DFT results

HfMnIr$_2$ in Fm$\bar{3}$m, (110) slab, 6.7 Å thin film by PBEsol+DMFT -> largest long-lived d-shell local moment in the paramagnetic state 4.106 μ_B, largest instantaneous d-shell moment m$_{inst}$ 4.188 μ_B
MoRuCoAl$_9$ in R3, point defect $\mathrm{Ni_{Co}}$, substitution level 1/4 by r2SCAN (remark: doubtful) -> total spin moment m$_s$ of the cell 3.977 μ_B
AlB2-type TaB$_2$ by SOGGA -> mean density of states in a window of roughly ±0.4 eV centred on E$_F$ 0.326 states/eV per atom
In$_6$AlP$_7$ in R3m, point defect $\mathrm{Zn_{In}}$ (site 4 of 6), 16.7% Zn substitution by HSE06 -> calculated maximum bandgap in the neighbourhood of the Fermi energy 1.015 eV, calculated electronic gap between occupied and empty levels 0.000 eV
tetragonal Mo5Si3 in I4/mcm, Al substituting for Si (next to 8 Mo and 2 Si), 1 in 18 by r2SCAN -> mean density of states in a window of roughly ±0.4 eV centred on E$_F$ 0.596 states/eV per atom
TiGe$_3$O$_8$ in P2/m, neutral point defect $\mathrm{Va_{Ge}}$ (site 1 of 2), 48-atom supercell by HSE06 -> calculated maximum bandgap in the neighbourhood of the Fermi energy 1.572 eV, calculated electronic gap between occupied and empty levels 0.000 eV, largest atomic spin magnetic moment 0.799 μ_B
La2YSb2 in P4/mbm by r2SCAN -> mean density of states in a window of roughly ±0.4 eV centred on E$_F$ 0.827 states/eV per atom
PtPdSi$_2$ in P2$_1$/m, (010) slab, 5.3 Å thin film by PET-MAD-S 1.6 (machine-learned potential) -> surface energy 1.49 J m-2
CaRuO$_4$ in I4$_1$, neutral point defect $\mathrm{Va_{Ca}}$, 24-atom supercell by r2SCAN -> mean outward displacement of first-shell atoms from the defect site 0.080 Å, maximum host-atom displacement 0.133 Å
ZnO in I4/m, (110) slab, 11.6 Å thin film by HSE06 -> calculated minimum direct energy gap 3.035 eV; vs expt.: bulk ZnO (P63mc): band gap = 3.44 eV (0 K, direct)
Nb$_6$Al$_7$ in R$\bar{3}$m by PBEsol -> volume per atom 16.0 A^3/atom
SrZnSb2 in Pnma, (010) surface, 10.9 Å film by r2SCAN -> surface energy 0.66 J m-2